Computed values

RPA@r²SCAN gives PtPd2Ga in P4/mmm a heat of formation of -0.50 eV atom⁻¹.

LDA predicts that orthorhombic CdPb4Se5 in Immm (remark: doubtful: it includes the strain energy of another functional's geometry) has a heat of formation of -0.54 eV atom⁻¹.

revTPSS predicts that orthorhombic AuAgRb2Cl5F in Fmm2 (remark: doubtful: it includes the strain energy of another functional's geometry) has a heat of formation of -1.15 eV atom⁻¹.

HSE06 gives tetragonal Pb2CaSe3 in I4/mmm a heat of formation of -1.14 eV atom⁻¹.

RPA@r²SCAN predicts that HfWS2Te2 in P3m1 has a heat of formation of -0.74 eV atom⁻¹.

PBEsol gives Rb3NbO4 in I-42m a heat of formation of -2.19 eV atom⁻¹.

r²SCAN+SOC gives KBe4As3 in P4/mmm (remark: doubtful: it includes the strain energy of another functional's geometry) a heat of formation of -0.36 eV atom⁻¹.

PET-OMat-S (machine-learned potential) predicts that tetragonal Ni2CoRu5 in I4/mmm has a heat of formation of 0.19 eV atom⁻¹.

AM05 gives tetragonal SnPb4Se3Te2 in I4mm (remark: doubtful: it includes the strain energy of another functional's geometry) a heat of formation of -0.48 eV atom⁻¹.

BEEF-vdW predicts that tetragonal HgPbTe2 in P4/mmm has a heat of formation of -0.01 eV atom⁻¹.

SevenNet-l3i5 (machine-learned potential) predicts that Ru3Ge in Pm-3m has a heat of formation of 0.02 eV atom⁻¹.

HSE06 gives monoclinic Hg2Zn2Se3S in Pm a heat of formation of -0.57 eV atom⁻¹.